Calculated properties

With HSE, we obtain for Li3AgBr2 (I4/mmm) a calculated smallest direct gap of 0.483 eV.
Calculations on Br3F (Cmc21) (at 2 GPa) with DD-r2SCANH yield a calculated smallest direct gap of 3.607 eV.
Calculations on In3AlSb2As2 (C2) (under 1.5 GPa) with HSE yield a calculated smallest direct gap of 0.938 eV.
With r2SCAN+D4, we obtain for AgCd2AlS4 (I-42m) (in the unit cell of AgHg2AlS4) a calculated smallest direct gap of 1.856 eV.
With PBE0+SOC, we obtain for GaInAsSb (P3m1) (remark: doubtful: the k-mesh, or the interpolation on it, may be too coarse) a calculated smallest direct gap of 0.738 eV.
Calculations on MgZnCd2Te4 (Cm) (-3% biaxial strain in the (010) plane) with evGW0@PBEsol yield a calculated smallest direct gap of 1.807 eV.
Calculations on Zn4S2SeTe (I-42m) with M06-SX yield a calculated smallest direct gap of 2.428 eV and a hole mass (harmonic mean over directions) of 0.313 m_e.
Calculations on BiTeO (I4/mmm) (in the unit cell of BiSeO) with HSE (remark: doubtful) yield a calculated smallest direct gap of 0.970 eV.
Calculations on IF5 (Cmc21) with QSGW yield a calculated smallest direct gap of 9.850 eV.
With GGA-PBEsol, we obtain for Ba2HfS4 (I4/mmm) (-0.75% (001) biaxial strain) a calculated smallest direct gap of 0.749 eV.
With HSE, we obtain for Y2ScCu3O6 (C2/m) a calculated smallest direct gap of 3.869 eV.
With LDA, we obtain for CdIn2Te4 (I4/m) a calculated smallest direct gap of 0.304 eV. As measured, CdIn2Te4 (I-4) has a smallest direct gap of 1.25 eV.
Calculations on SrPbF6 (R-3) with r2SCAN0 yield a calculated smallest direct gap of 7.628 eV.
Calculations on NaAgGa2Te4 (I-4) (-0.75% (001) biaxial strain) with HSE yield a calculated smallest direct gap of 1.643 eV, an energy relative to the unstrained cell of 0.375 meV/atom and a mean in-plane stress, positive in tension of -0.248 GPa.
Calculations on SrGeS2 (R-3m) with DD-r2SCANH yield a calculated smallest direct gap of 2.489 eV.
With HSE, we obtain for HfRu2Ge (Fm-3m) a calculated smallest direct gap of 0.603 eV.